crystal; system; theory; remark; ΔΦB,n (> 0 when the effective work function increases) [eV]
an N vacancy in a stack of monoclinic HfO2(010) between TiN(001) electrodes; 4.2 Å inside the electrode from interface 1, at a site bonded to 6 Ti, 9.4×10¹³ per cm²; r²SCAN; "one site in one model; only its sign was checked against measurements"; 0.01